Simulation summary

* low-cristobalite SiO2(101) carrying 4.9 single (Q³) SiOH groups per 100 Å², reaction O-AlMeCl* + NH2 → O-AlCl(CH2)* + NH3 (hydrogen abstraction by a radical; following O-H* + AlMe2Cl → O-AlMeCl* + CH4; the grafted Al is bonded to one O and one OH of the surface), calculated in a cell of 1.63 square nanometers: r²SCAN+rVV10 (remark: charges from the smooth valence density) Bader charge on the reacting C atom in the transition state -0.82 e, Bader charge on the reacting H atom in the transition state 0.23 e, Bader charge on the reacting N atom in the transition state -0.98 e
* Rh(111) clean surface, reaction OMe* → H2C=O* + H* (ligand's decomposition on a metal; following MeOH → OMe* + H), cell cross-section 0.99 nm² parallel to the surface: r²SCAN+rVV10 (remark: r2SCAN+rVV10's magnetism here may be an artefact) Bader charge of the reacting C atom at the transition state 0.50 e, Bader charge of the reacting O atom at the transition state -1.01 e, Bader charge of the reacting H atom at the transition state 0.01 e